DFT results

Formula; Case; Functional; Remark; Fermi energy, from the orthorhombic Hf0.5Zr0.5O2 VBM, at which charge states 0 and -1 are equally stable [eV]
V_O near the orthorhombic Hf0.5Zr0.5O2(100)/amorphous Al2O3 interface; interface 1, depth 0.0 Å into a-Al2O3, CN(Al) = 2, CN(Hf) = 1, CN(Zr) = 1; TASK; "one site in one model; the glass itself may hold the carrier; the same calculation in HSE06 missed its lab check"; 4.94